Simulation summary

compound, symmetry, case, method, remark, result
the aqueous cleavage of the Si-P bond of Si(OH)3-PH2 (a cluster model of phosphorus-doped silicon) by HF, -, "3 further explicit waters, etchant at 1 mol/L, associative path", PBE0-D3(BJ)/SMD//B3LYP-D4, this method missed its lab check, activation free energy at 25 °C (largest rise from the reactants or any earlier minimum) 60.8 kJ mol⁻¹; log10 of the Eyring rate constant per bond (s⁻¹) at 25 °C and 1 M etchant 2.1
"HF-exposed β-Si3N4(0001) with 6.0 OH/nm² and 6.0 NH/nm², after 0.7 HF/nm² had adsorbed", -, "reaction HF(g) → HF(surface, split or whole), surface area of 1.50 nm² per cell", rev-vdW-DF2//r2SCAN+rVV10, not checked against measurements; the starting surface has a lower form, average ΔE of reaction over the coverage range from zero to the present coverage -0.91 eV
amorphous SiO2 with 1.4 × 10¹⁴ free OH groups/cm², -, "etch step (*O)3Si(OH) + HF(g) + H2O(g) → (*O)3SiF + H2O(g) + H2O(g) (HF replacing OH, with H2O as the proton's relay), reacting Si initially has O nearest neighbors at 1.62, 1.63, 1.65 and 1.66 Å and loses its bond to the one at 1.62 Å, 1.45 nm² cell", r2SCAN+rVV10, "one patch of a glass that a learned potential made; one site of one small amorphous model; the surface is metastable, as it has a lower form", vibrational zero-point correction to ΔE‡ with respect to the pre-reaction adsorption complex -0.01 eV; zero-point energy correction to the TS energy with respect to the isolated reactants 0.19 eV; ZPE contribution to E_coads of both molecules before reaction 0.20 eV; ZPE(separated products) − ZPE(separated reactants) 0.02 eV
adsorbed Ta(CH3)3Cl2 reacting with adsorbed H to give adsorbed Ta(CH3)3Cl plus adsorbed HCl on the Si-terminated (10-12) surface of TaSi2 precovered with 13.8 H per nm², -, in-plane cell area 1.53 nm², rev-vdW-DF2, "the layer rearranges into a higher form than its reference, and a lower one may exist", d(Ta–Cl) at the transition state for the bond being cleaved 3.67 Å; transition-state Cl–H distance for the bond being formed 1.38 Å; magnitude of the TS imaginary frequency with the slab atoms held fixed 52 cm-1; Bader charge on the adsorbate in the transition state (net) 0.37 e; zero-point energy correction to the forward activation energy -0.12 eV
amorphous Ga-Zn-O with Ga:Zn = 5:1, -, "Ga atom (bonded to 5 O; 3.26 Å from the defect) at an O vacancy with one H 2.4 Å away (charge -1; as H on metal; the missing O was bonded to 2 Ga and 1 Zn; the metals nearest to the vacant site are Ga at 1.5 Å, Zn at 1.7 Å, Ga at 2.1 Å, Ga at 2.6 Å and Ga at 2.9 Å)", r²SCAN, such values missed their lab check; a learned potential made the glass; metals trap two of the electrons, NQCC C_Q for Ga-71 19.4 MHz; EFG asymmetry parameter η 0.88
SiO2 on polar 4H-SiC surfaces, -, C atom (bonded to 1 C at 1.52 Å and 3 Si at 1.97 to 1.98 Å; 1.6 Å from the defect's centre; 5.9 Å into the 4H-SiC from the interface at the C face (000-1) of 4H-SiC) at a Si vacancy (charge +2; 6.4 Å into the 4H-SiC from the interface at the C face (000-1) of 4H-SiC) in a stack, r2SCAN ΔSCF on HSE06 geometries, atoms' shifts narrowly missed their lab check; one small model of the interface; atoms move off their sites, change in the same atom's C 1s binding energy on introducing the defect 1.80 eV
Ta, Im-3m, "interstitial He at the 1/2⟨111⟩ 71° mixed dislocation, Burgers vector 1/2⟨111⟩, line along ⟨111⟩, glide plane (110), one defect per 8.5 Å of line", GGA-PBEsol, the same calculation in r2SCAN missed its lab check, "defect–dislocation interaction energy, with attraction counted as positive 0.63 eV"
"La+P co-substituted Hf0.5Zr0.5O2 with the tetragonal P42/nmc structure (cation-site fractions: 9.38% La, 9.38% P)", -, "zero stress, one Hf13Zr13La3P3O64 special quasirandom structure (SQS)", HSE06 on r2SCAN+rVV10 geometries, "not checked against measurements; the tetragonal cell is distorted, and is tetragonal only on average", calculated E_gap (counting any defect levels) 5.4 eV